Computed values

Ca2MgAuN (P4/mmm) (on the lattice of Ca2MgZnN) was studied in AM05, where its density of states within about 0.2 eV of the Fermi energy equals 0.550 states/eV per atom. CuAgPS4 (I-4, No. 82) (+0.75% biaxial strain in the (001) plane) was studied in DFT-r2SCAN, where its strain-induced change in total energy equals 0.223 meV atom⁻¹ and its ⟨σ_∥⟩ (tension positive) equals 0.265 GPa. sodium scandium titanium oxide (Na2ScTiO4) (P2/m, No. 10) (on the lattice of Na2ScCrO4) was studied in DFT-r2SCAN, where its mean nearest-neighbour distance equals 2.145 Å and its mean distance between the titanium site and the 6 closest atoms equals 2.075 Å. Si2C3 (Imm2) was studied in r2SCAN+rVV10, where its volume equals 10.4 Å3/atom.